* In on Hf's site near the interface of amorphous HfO2 on amorphous In2O3, 5.4 Å into the amorphous HfO2 from interface 1, at a site bonded to 7 O: hybrid DFT (HSE06) (remark: one site in one model; a metastable level; this method missed its lab check; includes rebonding) vertical charge transition level above the VBM of amorphous In$_2$O$_3$ (charge 0 → -1) 2.54 eV, relaxation energy after the vertical transition from charge 0 to -1 1.81 eV, ΔQ (0/-1) 10.3 amu^½ Å